Calculated properties

1. cubic boron monoarsenide [F4̄3m], Er substitutional on B: G₀W₀@r2SCAN + r2SCAN relaxation energies (remark: not converged with the cell's size; not checked against measurements; 4f levels left out) transition level ε(2+/+) measured from the VBM 0.35 eV, transition level ε(+/0) measured from the VBM 0.50 eV
2. amorphous In-Ga-Zn oxide (In:Ga:Zn = 1:1:2), Zn atom (bonded to 4 O; 2.42 Å from the defect) at interstitial H (charge -1; as a hydroxyl; nearest metals Zn at 2.4 Å, In at 2.6 Å, In at 2.7 Å, Ga at 2.9 Å and Zn at 2.9 Å): DFT-r2SCAN (remark: such values missed their lab check; a learned potential made the glass; it may ionize in a larger cell; metals trap two of the electrons, and in HSE06 such forms are almost never as stable as charge +1; includes a lasting rearrangement of the glass) ⁶⁷Zn quadrupolar coupling constant C_Q -16.4 MHz, quadrupole asymmetry parameter η 0.85
3. product complex of the gas-phase ligand exchange Sc(MeCp)3 + Al(CH3)3 → Sc(MeCp)2(CH3) + Al(MeCp)(CH3)2, singlet spin state: ωB97X-D3(BJ) Al–C separation for the bond created by the reaction 2.04 angstrom, Al-C Mayer bond order (bond formed by the reaction) 1.25
4. Si(100)-(2×1), with one H on each dimer atom, etch step (*Si)2(*SiH)SiH + OH(g) → (*Si)2(*SiH)Si• + H2O(g) (OH• taking H), 1.18 nm² cell: HSE06-D3(BJ)//r2SCAN+rVV10 (remark: not checked against measurements) energy of reaction for infinitely separated reactants and products -1.82 eV, energy change on forming the adsorbed products from the separated reactants -2.05 eV, energy required to desorb the volatile reaction product 0.24 eV
5. magnesium at the (20-21)[1-210] symmetric tilt grain boundary in hcp ruthenium, replacing Ru at the most compressed boundary site, coverage of one solute atom per 0.72 nm²: DFT-r2SCAN (remark: this method missed its lab check) E_seg relative to a substitutional site in bulk Ru (negative if bound) -0.20 eV
6. cubic CTa [Fm-3m, no. 225], vacancy-mediated sodium diffusion, on the Ta sublattice, in a pair with one Ta vacancy: RPBE on r2SCAN geometries (remark: not checked against measurements; activation energies built on it missed their lab check) E_m (3D) 5.14 eV, highest saddle-point energy for solute jumps, relative to the most stable solute–vacancy pair 3.00 eV
7. hydroxylated monoclinic HfO2(-111), with 2.3 terminal OH and 2.3 bridging OH per nm², band of the symmetric Hf-O stretch of OH bonded to two Hf (mixed with the bend of OH bonded to two Hf; Hf-O stretch of OH bonded to two Hf; 2 modes per cell) at the reacting site before the step O-H* + O-HfCl3* → (O)2HfCl2* + HCl (earlier: HfCl4 binds at O-H and loses Cl as HCl), 1.3 nm² cell: r2SCAN+rVV10 (remark: not checked against measurements; less sure, as it couples to atoms that were held) infrared intensity per cell for polarization perpendicular to the surface 23 km/mol
8. one substitutional Ti at a first-layer N site on TiN(100), off-site relaxation of Ti: BEEF-vdW on rescaled rev-vdW-DF2 geometries (remark: the same calculation in rev-vdW-DF2 missed its lab check on pure metals; magnetic, but relaxed without spin; metastable, as the impurity lies lower away from the site) substitution energy of Ti for N, Ti from solid Ti, N returned to gaseous NH3 minus 3/2 H2 4.41 eV
9. CH3CHCH2* dissociation to CH2CHCH2* + H* at the (100) surface of rhodium: rev-vdW-DF2 (remark: this method missed its lab check) activation energy from the adsorbed reactant 0.22 eV, transition-state energy referenced to the vapor-phase reactant -1.21 eV
10. hydroxylated α-Al2O3(0001), with 15.3 bridging OH per nm², reaction OH* + N2H4 → NHNH2* + H2O (surface group's replacement), simulation box cross-sectional area: 1.37 nm2: r2SCAN+rVV10 (remark: not checked against measurements) adsorption energy E_ads of the reactant (negative = exothermic) -0.69 eV, E_rxn at the preferred site among those considered (non-interacting reactants to non-interacting products) 0.69 eV
11. bare anatase TiO2(101), surface Ti atom (bonded to 5 O, and to N of the adsorbate; 0.6 Å below the adsorbate-free surface's top heavy atom) beside intact adsorbed SiMe3(NMe2), coverage 0.86 per nm²: r2SCAN+rVV10 minimum Ti–O bond length 1.83 angstrom, longest Ti–O bond length 2.07 angstrom, Ti–N bond length to the adsorbate 2.39 angstrom
12. gas-phase dissociation TeH(NEt2)⁺ → TeH + NEt2⁺ (rearranged): ωB97M-V//ωB97X-D3(BJ) (remark: not checked against measurements; the ion is at best metastable) 0 K dissociation energy -0.64 eV
13. amorphous In-Zn mixed oxide with a molar In-to-Zn ratio of 1:2, Zn atom (bonded to 4 O; to 5 O without the defect; 2.17 Å from the defect) at an O vacancy (charge 0; the missing O was bonded to 1 In and 3 Zn; nearest metals Zn at 1.6 Å, In at 1.6 Å, Zn at 2.2 Å, Zn at 2.8 Å and In at 3.3 Å): LAK on r2SCAN geometries (remark: such values missed their lab check; a learned potential made the glass; it may ionize in a larger cell) ⁶⁷Zn quadrupolar coupling constant C_Q -12.5 MHz
14. amorphous In-Ga-Zn oxide (In:Ga:Zn = 1:3:2), O atom (neighbours Ga at 1.82 Å (which has 4 O), Ga at 1.89 Å (5 O), Zn at 1.97 Å (5 O)), defect-free, quenched sample 6: r2SCAN ΔSCF (remark: not checked against measurements; a learned potential made the glass) O 1s core-level binding energy shift relative to the O average in the defect-free film 0.00 eV
15. MgZnO2 (Pmc21) with 12.5% of the Zn sites occupied by Si (2.6×10²¹ cm⁻³), chemically ordered alloy, supercell of neutral dopants, lattice constants from undoped r2SCAN, m dopant site, SOC not included: DFT-r2SCAN (remark: not checked against measurements; the host is distorted throughout the cell; the conduction band edge is ill-defined) dopant-induced shift of the lowest CBM sublevel -1.041 eV, spectral weight of the lowest level formed by splitting of the conduction band edge E_c 52 %, shift of the second-lowest split CBM level upon doping 1.372 eV, spectral weight of the second-lowest sublevel of the split CBM 36 %
16. sublimation 1/2 Cu2(C6H6F9O3P)4(O2CCF3)2(s) → CuC14F21H12O8P2(g) (C6H6F9O3P has SMILES FC(F)(F)COP(OCC(F)(F)F)OCC(F)(F)F), ordered representation of a disordered molecular crystal, in space group P21/c, primitive cell containing 2 formula units: rev-vdW-DF2 (remark: this method missed its lab check on differences between like compounds; probably too high, as the crystal has no thermal expansion or disorder; a very soft mode may overstate the entropy and pressure) solid-to-vapor entropy change at 1 bar and 298 K 322 J/(mol K)
17. wurtzite AlN alloyed with Ga and Y at 12.5% and 12.5% of the cation sites, respectively, zero pressure, one Al36Ga6Y6N48 SQS: HSE06 on r2SCAN+rVV10 geometries (remark: this method missed its lab check) calculated band-gap energy (counting any defect levels) 4.45 eV
18. the second transition state in the aqueous cleavage of the Ge-O bond of Ge(OH)F2-OSiH3 (a cluster model of SiGe's oxide) by acid hydrolysis with H3O⁺, 3 further explicit waters, etchant at 1 mol/L, associative path; at this point: 2 H transfers: B3LYP-D4/C-PCM Ge-O bond distance (bond to the leaving group) 1.769 angstrom, imaginary frequency magnitude 621 1/cm
19. rutile GeO2 [P42/mnm, no. 136], nitrogen incorporated on the oxygen sublattice complexed with nitrogen incorporated on the oxygen sublattice (N_O–N_O), charge +1, spin 1/2, about C1 symmetry, nucleus: N with 1 N at 1.44 Å and 3 Ge at 1.92 to 2.08 Å, part of the defect, 1.44 Å from the atom with the most spin: r2SCAN on HSE06 geometries (remark: this charge is never the stable one; in a test radical the isotropic part was over 25% off the all-electron value) isotropic part of the nitrogen-14 hyperfine tensor 3.80 MHz, axial part b of the ¹⁴N hyperfine interaction (A∥ = a_iso + 2b) 6.44 MHz
20. GaAlAs2 (P-4m2) with Cd on 12.5% of the Ga sites (1.4×10²¹ cm⁻³), ordered alloy, periodic array of neutral dopants, at the undoped r2SCAN lattice, no spin-orbit coupling: LAK on r2SCAN geometries (remark: the same calculation in HSE06 missed its lab check) calculated doping-induced band gap change between the host-like band edges -0.004 eV
21. conversion of adsorbed O3 to adsorbed O2 plus adsorbed oxygen on Ir(211) covered beforehand by 1.6 hfac per nm², 1.82 nm² cell, hfac: hexafluoroacetylacetonate: harmonic transition-state theory on r2SCAN+rVV10//rev-vdW-DF2 (remark: the same calculation in rev-vdW-DF2 missed its lab check on clean surfaces' barriers; a stray imaginary mode, so a lower structure may lie near; no saddle was found on the path; may be too fast, as any rise to the separated fragments isn't counted) lg(k_rev/s⁻¹) at 300 °C, site-normalised, unit coverages -12.7
22. a shorted capacitor of wurtzite Al0.67Sc0.33N (0001) between Mo(110) electrodes, 8 cation planes thick, ordered alloy with zigzag chains of the rarer cation, bcc Mo strained to fit the film, single domain, with 1/3 F added for each outermost cation at its top interface, polarized away from the top interface: r2SCAN+rVV10 (remark: not checked against measurements; an interface reacted) out-of-plane polarization ratio P_mid-film/P_bulk 101 %
23. amorphous Ga-Zn oxide (Ga:Zn = 1:5), Ga atom (bonded to 4 O; 3.58 Å from the defect) at interstitial H (charge -1; as a hydroxyl; nearest metals Ga at 2.2 Å, Ga at 2.5 Å, Zn at 2.6 Å, Zn at 2.6 Å and Zn at 2.9 Å): DFT-r2SCAN (remark: such values missed their lab check; a learned potential made the glass; it may ionize in a larger cell; metals trap two of the electrons, and in HSE06 such forms are almost never as stable as charge +1) NQCC C_Q for Ga-71 -16.3 MHz, quadrupole asymmetry parameter η 0.03
24. single H atom on NiAl(110) (Al/Ni termination) with 3.2 preadsorbed PF3 per nm², slab area 0.94 × 10⁻¹⁴ cm² per cell: RPBE//rev-vdW-DF2 (remark: the same calculation in rev-vdW-DF2 missed its lab check on clean surfaces) formation energy referenced to gas-phase H2 -0.20 eV, change in E_ads with respect to the pristine surface (positive = less strongly bound) -0.03 eV
25. hydroxylated α-cristobalite SiO2(101) (single silanols, 4.9 OH/nm²), band of the bend of OH bonded to Si (one mode per cell) at the reacting site after the step O-SiMe3* + InMe3 → O-InMe2* + SiMe4 (earlier: SiMe3(NMe2) binds at O-H and loses NMe2 as HNMe2), computational cell 1.6 nm² in area: r2SCAN+rVV10 (remark: such values missed their lab check in r2SCAN+rVV10; the product may have lower forms) harmonic vibrational wavenumber ν̃ 1069 1/cm, harmonic vibrational frequency upon H-to-D isotopic substitution 802 1/cm
26. reactant-side complex (gas-phase ligand exchange, RhHCl2 + SiH4 → RhH2Cl + SiH3Cl), in the S = 1 spin state: ωB97M-V//ωB97X-D3(BJ) (remark: not checked against measurements) ΔH_298 with respect to the isolated reactants -29.9 kJ/mol
27. reactant complex of the gas-phase protolysis MoCp2Cl2 + HCl → MoCpCl3 + CpH, singlet spin state: ωB97X-D3(BJ) entropy change from the isolated reactants at 298 K and 1 bar -142.5 J/(mol K), Cl–H distance for the extra bond between the two reactants 2.05 angstrom, Cl-H MBO (additional reactant–reactant bond) 0.14, Hirshfeld fragment charge (first reactant) 0.10 e
28. amorphous multicomponent oxide with In, Ga and Zn cations in a mole ratio of 2:1:2, hydroxyl's O at interstitial H (charge +1): HSE06 on r2SCAN geometries (remark: such values missed their lab check; a learned potential made the glass; some sites aren't minima in HSE06; some sites include a lasting rearrangement of the glass) mean abs(C_Q) of ¹⁷O bonded to 2 In and 1 Zn (6 sites) 4.53 MHz, mean abs(C_Q) of ¹⁷O bonded to 1 In and 1 Zn (4 sites) 5.64 MHz, mean abs(C_Q) of ¹⁷O bonded to 1 In and 2 Zn (4 sites) 5.75 MHz
29. gaseous SFBr, name: bromofluorosulfur: binary-encounter-Bethe (BEB) theory on G0W0 levels//ωB97X-D3(BJ) (remark: not checked against measurements) electron energy at the peak of the ionisation cross section 74 eV
30. amorphous In-Ga oxide (In:Ga = 2:1), O atom (bonded to 5 In; 2.97 Å from the defect) at interstitial H (charge +1; as a hydroxyl; nearest metals Ga at 2.6 Å, In at 2.7 Å, In at 2.8 Å, In at 2.8 Å and Ga at 3.1 Å): HSE06 on r2SCAN geometries (remark: such values missed their lab check; a learned potential made the glass) electric quadrupole coupling constant C_Q of the O-17 nucleus 2.70 MHz
31. cubic GaN [F-43m, no. 216], sheared along [11-2] on (111), cell otherwise free to relax: DFT-PBEsol Cauchy shear stress τ under 21% shear deformation 10.3 GPa, Cauchy shear stress τ under 24.5% shear deformation 11.3 GPa, Cauchy shear stress τ under 28% shear deformation 12.2 GPa, Cauchy shear stress τ under 31.5% shear deformation 13.2 GPa, Cauchy shear stress τ under 35% shear deformation 14.1 GPa, Cauchy shear stress τ under 38.5% shear deformation 15.0 GPa
32. amorphous In-Zn mixed oxide with a molar In-to-Zn ratio of 5:1, O atom (bonded to 4 In; 3.49 Å from the defect) at an O vacancy holding one H (charge +1; as H on metal; the missing O was bonded to 3 In; nearest metals In at 2.0 Å, In at 2.3 Å, In at 2.3 Å, Zn at 3.0 Å and In at 3.4 Å): LAK on r2SCAN geometries (remark: such values missed their lab check; a learned potential made the glass) electric quadrupole coupling constant C_Q of the O-17 nucleus 2.47 MHz